When an In atom (bonded to 6 O at 2.05 to 2.34 Å) in amorphous InGaZnO4 (defect-free, quenched sample 5) is calculated with r²SCAN (remark: such values missed their lab check, which had only other elements; a learned potential made the glass; the sign means little, as η is near 1), the quadrupole coupling constant C_Q of ¹¹⁵In is -268 MHz and the asymmetry η_Q of the quadrupole coupling tensor is 0.99.
When an In atom (bonded to 6 O at 2.12 to 2.40 Å) in a-InGaO (In:Ga = 1:5) (quenched sample no. 2, free of defects) is calculated with r²SCAN (remark: such values missed their lab check, which had only other elements; a learned potential made the glass), the quadrupole coupling constant C_Q of ¹¹⁵In is 156 MHz and the asymmetry η_Q of the quadrupole coupling tensor is 0.65.
When an In atom (bonded to 6 O at 2.16 to 2.38 Å) in a-InZnO (In:Zn = 1:1) (quenched sample no. 3, free of defects) is calculated with r²SCAN with semicore states (remark: such values missed their lab check, which had only other elements; a learned potential made the glass), the quadrupole coupling constant C_Q of ¹¹⁵In is -168 MHz.
When an In atom (bonded to 6 O at 2.10 to 2.64 Å) in amorphous 1:2:1 indium-gallium-zinc oxide (quenched sample no. 4, free of defects) is calculated with HSE06 on r²SCAN geometries (remark: such values missed their lab check, which had only other elements; a learned potential made the glass; the sign means little, as η is near 1), the quadrupole coupling constant C_Q of ¹¹⁵In is -200 MHz.
We ran r²SCAN with semicore states on an In atom (bonded to 5 O at 2.04 to 2.39 Å) in In2O3 in the amorphous state (quenched sample no. 4, free of defects) (remark: such values missed their lab check, which had only other elements; a learned potential made the glass) and found that its quadrupole coupling constant C_Q of ¹¹⁵In is -335 MHz.
We ran HSE06 on r²SCAN geometries on an In atom (bonded to 6 O at 2.06 to 2.39 Å) in amorphous 2:2:1 indium-gallium-zinc oxide (quenched sample no. 4, free of defects) (remark: such values missed their lab check, which had only other elements; a learned potential made the glass) and found that its quadrupole coupling constant C_Q of ¹¹⁵In is 290 MHz.
We ran HSE06 on r²SCAN geometries on an In atom (bonded to 5 O at 2.09 to 2.22 Å) in amorphous 5:1:3 indium-gallium-zinc oxide (quenched sample no. 3, free of defects) (remark: such values missed their lab check, which had only other elements; a learned potential made the glass; the sign means little, as η is near 1) and found that its quadrupole coupling constant C_Q of ¹¹⁵In is -161 MHz.
We ran r²SCAN on an In atom (bonded to 6 O at 2.11 to 2.31 Å) in amorphous 4:1:1 indium-gallium-zinc oxide (quenched sample no. 2, free of defects) (remark: such values missed their lab check, which had only other elements; a learned potential made the glass) and found that its quadrupole coupling constant C_Q of ¹¹⁵In is 222 MHz and its asymmetry η_Q of the quadrupole coupling tensor is 0.24.
When an In atom (bonded to 6 O at 2.09 to 2.32 Å) in amorphous 1:3:2 indium-gallium-zinc oxide (quenched sample no. 3, free of defects) is calculated with r²SCAN with semicore states (remark: such values missed their lab check, which had only other elements; a learned potential made the glass), the quadrupole coupling constant C_Q of ¹¹⁵In is -153 MHz.
When an In atom (bonded to 6 O; 3.65 Å from the defect) at interstitial H (charge -1; as H on metal; nearest metals Ga at 1.6 Å, Ga at 2.0 Å, Zn at 2.6 Å, Zn at 3.1 Å and In at 3.3 Å) in amorphous In-Ga-Zn oxide (In:Ga:Zn = 2:1:3) is calculated with r²SCAN (remark: such values missed their lab check, which had only other elements; a learned potential made the glass; usually not the lowest form at this charge), the quadrupole coupling constant C_Q of ¹¹⁵In is -127 MHz and the asymmetry η_Q of the quadrupole coupling tensor is 0.79.
We ran LAK on r²SCAN geometries on an In atom (bonded to 5 O; 3.76 Å from the defect) at an O vacancy holding two H (charge 0; as two H on metals; the missing O was bonded to 3 In; nearest metals In at 2.0 Å, In at 2.2 Å, In at 2.5 Å, Zn at 2.6 Å and In at 3.6 Å) in amorphous In-Ga-Zn oxide (In:Ga:Zn = 3:1:1) (remark: such values missed their lab check, which had only other elements; a learned potential made the glass) and found that its quadrupole coupling constant C_Q of ¹¹⁵In is 99 MHz.
We ran LAK on r²SCAN geometries on an In atom (bonded to 6 O; to 5 O without the defect; 3.09 Å from the defect) at interstitial H (charge -1; as a hydroxyl; nearest metals Ga at 2.4 Å, In at 2.4 Å, Zn at 2.6 Å, In at 2.8 Å and In at 3.1 Å) in amorphous 10:1:1 indium-gallium-zinc oxide (remark: such values missed their lab check, which had only other elements; a learned potential made the glass; metals trap two of the electrons, and in HSE06 such forms are almost never as stable as charge +1; includes a lasting rearrangement of the glass) and found that its quadrupole coupling constant C_Q of ¹¹⁵In is -171 MHz.